Computed values

- monoclinic lithium hafnate [C2/c, no. 15]: r²SCAN with spin-orbit coupling, ΔSCF scaled to measurement Bi³⁺ A-band absorption energy 3.97 eV
- tetragonal hafnium germanate [I4_1/a, no. 88]: r²SCAN with spin-orbit coupling, ΔSCF scaled to measurement Bi³⁺ A-band absorption energy 4.70 eV
- rhombohedral LaGaO3 [R-3c]: r²SCAN with spin-orbit coupling, ΔSCF scaled to measurement Bi³⁺ A-band absorption energy 4.22 eV